Computed values

LiNiCdIn [F-43m], (110) surface, 6.8 Å film; GGA-PBE; surface energy: 0.83 J/m²
Au (gold), (111) facet, 7.1 Å slab; EAM (force field); surface energy: 0.53 J/m² [experimental value: Au (Fm-3m): mean surface energy 1.4 J/m² (solid-vapor)]
orthorhombic Cu$_{3}$Zn$_{2}$(001) surface [Immm, No. 71], 6.7 Å slab; GGA-PBE; surface energy: 1.45 J/m²
L10 NiPt [P4/mmm], (110) surface, 13.3 Å film; vdW-DF-cx; surface energy: 2.80 J/m²
trigonal CGe$_{2}$Si$_{3}$(11$\bar{2}$0) surface [P3m1, No. 156], 7.3 Å slab; GGA-PBEsol; surface energy: 0.71 J/m²
monoclinic La$_{2}$LiO$_{6}$Ru(010) surface [P2$_{1}$/c, No. 14], 5.8 Å slab; GGA-PBE (remark: not the ground state); surface energy: 1.03 J/m²
orthorhombic MoTaW(100) surface [Fmm2, No. 42], 4.8 Å slab; revPBE (remark: doubtful: it includes the strain energy of another functional's geometry); surface energy: 3.52 J/m²
tetragonal HfN$_{3}$NbZr(110) surface [I4mm, No. 107], 4.5 Å slab; GGA-PBEsol; surface energy: 1.56 J/m²
monoclinic CuP$_{2}$ (copper diphosphide) [P2$_{1}$/c, No. 14], (001) facet, 7.0 Å slab; PBE+D3(BJ) (remark: doubtful: it includes the strain energy of another functional's geometry); surface energy: 1.60 J/m²
orthorhombic ordered In$_{0.5}$Ga$_{0.5}$Sb(100) surface [Pmn2$_{1}$, No. 31], 6.7 Å slab; PET-OMat-S (machine-learned potential); surface energy: 0.35 J/m²
trigonal As$_{2}$Be$_{2}$Ca(11$\bar{2}$0) surface [P$\bar{3}$m1, No. 164], 11.4 Å slab; optB86b-vdW (remark: doubtful: it includes the strain energy of another functional's geometry); surface energy: 0.87 J/m²
monoclinic Ga$_{4}$Ni$_{3}$(001) surface [C2/m, No. 12], 13.7 Å slab; GGA-PBEsol; surface energy: 1.35 J/m²
trigonal ordered AlP$_{0.5}$As$_{0.5}$(11$\bar{2}$0) surface [P3m1, No. 156], 11.9 Å slab; r²SCAN (remark: doubtful: it includes the strain energy of another functional's geometry); surface energy: 0.84 J/m²
orthorhombic LaMnSi$_{2}$(001) surface [Cmcm, No. 63], 6.0 Å slab; GGA-PBE; surface energy: 1.32 J/m²
Al2NP [R3m], (11-20) surface, 5.2 Å film; GGA-PBEsol (remark: doubtful: it includes the strain energy of another functional's geometry); surface energy: 0.89 J/m²
orthorhombic ordered NbAs$_{0.5}$P$_{0.5}$(010) surface [Imm2, No. 44], 3.4 Å slab; GGA-PBE (remark: doubtful: it includes the strain energy of another functional's geometry); surface energy: 1.81 J/m²
orthorhombic Nb$_{2}$O$_{8}$VW(010) surface [Cmm2, No. 35], 3.4 Å slab; r²SCAN (remark: not the ground state; doubtful: it includes the strain energy of another functional's geometry); surface energy: 1.12 J/m²
orthorhombic lanthanum indate(100) surface [Pnma, No. 62], 8.9 Å slab; GGA-PBEsol; surface energy: 1.08 J/m²
NaAuPb [Fmmm], (110) surface, 4.9 Å film; optB88-vdW (remark: doubtful: it includes the strain energy of another functional's geometry); surface energy: 0.46 J/m²
tetragonal Pb$_{2}$Pd(101) surface [I4/mcm, No. 140], 6.8 Å slab; GGA-PBE; surface energy: 0.52 J/m²
cubic GePtZr(110) surface [F$\bar{4}$3m, No. 216], 4.3 Å slab; r²SCAN (remark: doubtful: it includes the strain energy of another functional's geometry); surface energy: 1.91 J/m²
FeB-type titanium monosilicide(100) surface, 9.8 Å slab; r²SCAN; surface energy: 2.47 J/m²
Cu2TlTe2 [I4/mmm], (101) surface, 7.8 Å film; SevenNet-0 (machine-learned potential); surface energy: 0.14 J/m²
orthorhombic ordered Ge$_{0.5}$Si$_{0.5}$O$_{2}$(110) surface [C222$_{1}$, No. 20], 15.2 Å slab; GGA-PBE; surface energy: 0.90 J/m²
LaRhO3 [Pnma], (100) surface, 8.6 Å film; PET-MAD-S 1.6 (machine-learned potential); surface energy: 1.51 J/m²
orthorhombic AlN$_{3}$Sc$_{2}$(001) surface [Immm, No. 71], 18.3 Å slab; PET-OMat-S (machine-learned potential); surface energy: 2.50 J/m²
monoclinic ordered GaAs$_{0.6}$Sb$_{0.4}$(100) surface [C2, No. 5], 14.1 Å slab; PET-OMAD-S+D3(BJ) (machine-learned potential); surface energy: 1.10 J/m²
cubic Al$_{3}$Zn(111) surface [Pm$\bar{3}$m, No. 221], 11.6 Å slab; GGA-PBE; surface energy: 0.75 J/m²
hexagonal Hf$_{2}$S (dihafnium sulfide) [P6$_{3}$/mmc, No. 194], (10$\bar{1}$0) facet, 11.7 Å slab; PET-OMat-S (machine-learned potential); surface energy: 1.86 J/m²
anti-ThCr2Si2-type Ce2BiO2, (101) face, 3.9 Å thick layer; GGA-PBE; surface energy: 0.73 J/m²
cubic Co$_{2}$CrSi(110) surface [Fm$\bar{3}$m, No. 225], 3.9 Å slab; MACE-MPA-0 (machine-learned potential); surface energy: 1.92 J/m²
Mn [Fm-3m], (110) surface, 5.0 Å film; GGA-PBEsol (remark: doubtful: it includes the strain energy of another functional's geometry); surface energy: 3.48 J/m²